Simulation summary

[SOGGA11-X] potassium silver carbide KAgC2 (space group P4/mmm, no. 123), substitutional copper on the silver site, site fraction 1/8: calculated widest gap near the Fermi level = 4.863 eV, calculated gap between filled and empty levels = 4.863 eV
[rVV10] GeTiTe3 (space group R-3, no. 148), ultrathin sheet, layer number N = 1: density of states within about 0.2 eV of the Fermi level = 0.626 states/eV per atom, largest spin moment on one atom = 0.335 μB
[r²SCAN+rVV10] NiAlGe (space group F-43m): formation energy = -0.42 eV per atom
[r²SCAN+rVV10] hafnium tin sulfide Hf3SnS8 (space group P2/m, no. 10), ultrathin sheet, 2 layers thick: electron effective mass = 0.33 electron masses
[r2SCAN] LuSeO3F (010) (space group P21/m, no. 11), d_slab = 10.3 Å: electron affinity = 2.83 eV
[r²SCAN+D3(BJ)-ATM+SOC] SrLa2Ag (space group P4mm): volume = 34.3 Å³ per atom
[DD-PBE0] indium gallium aluminum antimonide InGaAlSb3 (space group P2, no. 3), substitutional titanium on the indium site, site fraction 1/4: calculated widest gap near the Fermi level = 0.603 eV, calculated gap between filled and empty levels = 0.603 eV, net spin moment of the cell = 1 μB, largest spin moment on one atom = 0.854 μB
[HSE06] Heusler ScCu2Ga, substitutional hafnium on the scandium site, site fraction 1/8: substitution energy = 0.33 eV
[r2SCAN] SrAu2SnS4 (space group I222), (010) surface, 11.4 Å film: ionization energy = 5.65 eV
[r²SCAN+D4] Ag-Zn compound AgZn4 (space group C2/m, no. 12): calculated band gap = 0.00 eV
[HISS] pyrite LiO2 (001), d_slab = 9.6 Å: ionization energy = 6.62 eV
[r2SCAN] magnesium palladium antimonide Mg2Pd3Sb (space group P-3m1, no. 164), neutral magnesium antisite on the antimony site, 36-atom supercell: density of states within about 0.4 eV of the Fermi level = 0.340 states/eV per atom
[r²SCAN+rVV10] AlBN2 (010) (space group Pc, no. 7), d_slab = 16.9 Å: ionization energy = 5.24 eV
[HSE06] InBiTe (space group Pnma), P substituting for Te, 1 in 8: calculated widest gap near the Fermi level = 0.819 eV, calculated gap between filled and empty levels = 0.000 eV
[HISS] B3N2P (100) (space group I-4m2, no. 119), d_slab = 6.9 Å: calculated smallest direct gap = 2.078 eV
[r2SCAN] calcium molybdenum telluride CaMo6Te6 (space group P-6, no. 174), neutral native tellurium interstitial, 26-atom supercell: largest shift of a host atom = 0.087 Å
[HSE12s] cesium thallium fluoride CsTlF2 (space group C2/m, no. 12), (010) facet, d_slab = 8.3 Å: ionization energy = 5.95 eV
[r²SCAN+D3(BJ)] lead cadmium iodide Pb2CdI6 (space group P-31m, no. 162), ultrathin sheet, 2 layers thick: cleavage energy = 0.17 J/m²
[HSE06] Pt-Al compound Pt3Al2 (space group P63/mmc, no. 194), (0001) facet, d_slab = 19.4 Å: work function = 4.80 eV
[PBEsol] RuPt (space group P4/nmm), Ni substituting for Pt, 1 in 16: density of states within about 0.4 eV of the Fermi level = 0.934 states/eV per atom
[PBEsol] Rh-Co-Ni compound Rh4CoNi4 (space group I4/mmm, no. 139): lattice constant a = 7.622 Å, lattice constant c = 3.659 Å, density = 11.02 g/cm³, mean distance to the nearest neighbour = 2.476 Å, shortest distance between two atoms = 2.474 Å
[HSE06] La-Ru-In compound La9Ru4In5 (space group I4/mmm, no. 139): density of states within about 0.4 eV of the Fermi level = 0.516 states/eV per atom
[HSE06+D3(BJ)] Bi2O2BrI (space group P4mm), sheet, 2 layers (remark: doubtful): electron affinity = 4.86 eV
[PBEsol] tungsten boride W4B3, thin (010)-oriented layer, thickness ≈ 8 Å, Mo substituted for the outermost W: mean distance to the nearest neighbour = 2.037 Å, height between the outermost atoms = 6.377 Å, distance from a replaced site to the nearest atom of the rest of the film = 2.106 Å
[WC] NbNi2Al3 (space group P4/mmm), (110) surface, 8.1 Å film: surface energy = 2.04 J/m²
[r2SCAN] Cs6K4AgAuBi4 (space group C2/m): mean distance from Au to its 2 nearest neighbours = 2.766 Å, mean distance from Ag to its 2 nearest neighbours = 2.770 Å
[SCAN] CsKSSe (space group P3m1, no. 156): electron effective mass = 0.44 electron masses
[HISS+SOC] In3BAs2Sb2 (010) (space group Cm, no. 8), d_slab = 4.2 Å: ionization energy = 5.55 eV
[rev-vdW-DF2] TaW3S7Se (space group Pm, no. 6), substitutional chlorine on the sulfur site (site 5 of 7), site fraction 1/28 (remark: doubtful: it includes the strain energy of another functional's geometry): substitution energy = -0.18 eV
[PBE0] lead tin sulfide Pb3SnS4 (space group Amm2, no. 38), neutral sulfur antisite on the lead site (site 1 of 2), 24-atom supercell: net spin moment of the cell = 2 μB, largest spin moment on one atom = 0.678 μB
[r2SCAN] barium copper gallium sulfide BaCu2GaS4 (space group I-42m, no. 121), (100) facet, d_slab = 15.8 Å (remark: doubtful: the cell's symmetry or starting geometry may have kept it from a lower structure): work function = 5.36 eV
[HSE06] In7P2As2Sb3 (space group R3m), Ga substituting for In (site 6 of 7), 3.57% Ga: calculated gap between filled and empty levels = 0.000 eV